First-principles data

- Ni substituting for Al at the asymmetric 52.2° grain boundary (3 -4 0)/(2 -11 10) (Σ75) in CsCl-type NiAl, lowest arrangement found, 1.63 antisite atoms per nm²: RPBE (remark: not checked against measurements; may depend on the cell's size) average ΔE_seg per antisite with respect to substitution in bulk NiAl (negative values favor segregation) -0.74 eV